## ZnCu3O4 in Pm-3m
vdW-DF-C09 results
remark: doubtful: the cell and its end members may not have kept one structure
energy of mixing from ZnO and CuO in the Fm-3m structure: -8.153 meV/atom